Computed values

Task: estimate the rev-vdW-DF2 result for the reaction CH3C(CH2)CH3* + O* → CH3C(CH2)CH2* + OH* on Mo(321) (remark: not checked against measurements).
Answer: reaction energy at infinite separation of the adsorbed species -0.13 eV

Task: estimate the r2SCAN+rVV10 result for the reaction AlEt3 → AlEt2* + Et* (AlEt3 = triethylaluminium) at a full inhibitor layer of (dimethylamino)trimethylsilane (bound by SiMe3(NMe2) → SiC5H14N* + ½ H2; 1.9 per nm²) on bare ruthenium(0001) (surface cell area 1.57 nm²) (remark: not checked against measurements; the inhibitors move aside, over an unknown barrier).
Answer: reaction energy to the adsorbed products, relative to the separated reactants -1.42 eV

Task: estimate the HSE06-D3(BJ)//r2SCAN+rVV10 result for the reaction Mo(C6H6)2 → Mo(C6H6)* + C6H6 at a full inhibitor layer of acetylacetone (enol) (bound by Hacac + NH2* → C5H7O2* + NH3; 3.4 per nm²), less one molecule per cell, on amorphous Si3N4 with 4.3 NH2 and 4.3 NH per nm² (1.16 nm² cell) (remark: not checked against measurements; a structure isn't fully relaxed; its edge-sharing tetrahedra may be unusually reactive; one patch of a glass that a learned potential made; the slab has a lower form).
Answer: reaction energy to the adsorbed products, relative to the separated reactants 1.56 eV

Task: estimate the RPBE//r2SCAN+rVV10 result for the reaction O-H* + O-AlCl2* → (O)2AlCl* + HCl (later ligand exchange; following O-H* + AlCl3 → O-AlCl2* + HCl; the grafted Al is bonded to one O and one OH of the surface) on a-SiO₂ surface, OH coverage 4.1 nm⁻² (1.45 nm² supercell) (remark: not checked against measurements; one patch of a glass that a learned potential made; other bonds change too).
Answer: reaction energy including product desorption 1.41 eV, reaction energy, final state = products on the surface before desorption 0.93 eV and energy cost of desorbing the gaseous product from the surface 0.48 eV

Task: estimate the HSE06-D3(BJ)//r2SCAN+rVV10 result for the reaction O-[C3H9Si]* + HfCp(NMe2)3 → O-Hf(C5H5)(NMe2)2* + [C3H9Si]NMe2 (HfCp(NMe2)3 = (cyclopentadienyl)tris(dimethylamido)hafnium) at a full inhibitor layer of (dimethylamino)trimethylsilane (bound by SiMe3(NMe2) + H* → SiC3H9* + C2H7N; 2.5 per nm²) on amorphous HfO2 with 6.7 OH per nm² (1.19 nm² cell) (remark: not checked against measurements; one patch of a glass that a learned potential made; other bonds change too).
Answer: reaction energy to the adsorbed products, relative to the separated reactants 0.41 eV

Q: What does RPBE//rev-vdW-DF2 give for the elementary step OCHC(O)O* + O* → OC(O)CO* + OH* on Cu(111) (remark: not checked against measurements)?
A: The reaction energy at infinite separation of the adsorbed species is 0.42 eV.

Task: estimate the r2SCAN+rVV10//rev-vdW-DF2 result for the reaction O2* → 2 O* on Al/Sc-terminated Al3Sc(111) (remark: not checked against measurements).
Answer: reaction energy at infinite separation of the adsorbed species -5.88 eV

Task: estimate the ωB97M-V//r2SCAN+rVV10 result for the reaction O-H* + Hf(NEt2)4 → O-Hf(NEt2)3* + HNEt2 (first ligand exchange) on hydroxylated α-Al2O3(0001), with 15.3 bridging OH per nm² (1.37 nm² cell) (remark: not checked against measurements; other bonds change too).
Answer: energy change on going from the separated reactants to the separated products -1.74 eV

Q: What does RPBE//r2SCAN+rVV10 give for the etch step Br2(g) → Br (near the surface, with no covalent bond to it) + Br (on its neighbour Si), with none of the surface's bonds parted, where Br isn't free, but shares its unpaired electron with Br, 2.9 Å away (the first reaction of Br2 near the Si-Si back bond of (*Si)2(*SiBr)SiBr) on Si(100) 2×1 with both atoms of every dimer bearing one Br (1.18 nm² supercell) (remark: not checked against measurements; a structure isn't fully relaxed)?
A: The E(product) − E(separated reactants) is 2.19 eV.

Q: What does HSE06-D3(BJ)//r2SCAN+rVV10 give for the reaction Cl* + H* → HCl(g) (recombinative desorption) at the two atoms of one dimer (Si-Cl and Ge-H) on otherwise clean Si₀.₅Ge₀.₅(001)-(2×1) strained to the Si lattice constant (−2.0%) (2.36 nm² supercell) (remark: not checked against measurements; one random arrangement of the alloy)?
A: The reaction energy including product desorption is 2.43 eV, the reaction energy, final state = products on the surface before desorption is 2.31 eV and the energy cost of desorbing the gaseous product from the surface is 0.12 eV.

Task: estimate the rev-vdW-DF2 result for splitting of chemisorbed Al(CH₃) into a aluminum adatom and adsorbed CH₃ on IrAl(110) with a mixed aluminum/iridium termination (remark: this method puts whole depositions too far uphill).
Answer: reaction energy at infinite separation of the adsorbed species 0.83 eV

Task: estimate the RPBE//rev-vdW-DF2 result for the decomposition of adsorbed Al(acac)I2 to adsorbed AlI₂ and an adsorbed acetylacetonate ligand on the Al/Rh-terminated (110) surface of RhAl (acac: acetylacetonate) (remark: this method puts whole depositions too far uphill; an adsorbate has partly split; a pose with a barely broken bond is lower).
Answer: reaction energy at infinite separation of the adsorbed species 2.10 eV

Q: What does r2SCAN+rVV10//rev-vdW-DF2 give for the reaction Rh(cyclo[CH2CH2CHCHCH2CHCHCH])(EtCp)* → Rh(EtCp)* + cyclo[CH2CH2CHCHCH2CHCHCH]* on Rh(211) (remark: this method puts whole depositions too far uphill; the slab's lower magnetic state isn't used)?
A: The reaction energy at infinite separation of the adsorbed species is -1.05 eV.

Q: What does ωB97M-V//r2SCAN+rVV10 give for the reaction CBr4(g) → CBr3* + Br* (dissociative adsorption; CBr3 goes to the As atom and Br to the Al atom) at two bonded surface atoms (bare Al and bare As) on bare AlAs(110) surface (1.36 nm² supercell) (remark: not checked against measurements)?
A: The energy of the product relative to the separated reactants is -2.77 eV.

Task: estimate the optB88-vdW//rev-vdW-DF2 result for the reaction star-C4* → CCC* + C* on Al-terminated γ-TiAl(110) (star-C4: three bare carbon atoms around a fourth) (remark: not checked against measurements).
Answer: reaction energy at infinite separation of the adsorbed species -0.39 eV

Q: What does r2SCAN+rVV10 give for the etch step HBr(g) → Br (on 1 Ti) + H (on 1 C) (HBr breaking its H-Br bond) on bare (100) facet of TiC (1.21 nm² supercell) (remark: not checked against measurements)?
A: The E(product) − E(separated reactants) is -1.41 eV.